DFT results

When Al4Sb2AsP [P-42m] is calculated with PET-OMat-S+D3(BJ) (machine-learned potential), the cell volume per atom is 25.1 Å³/atom.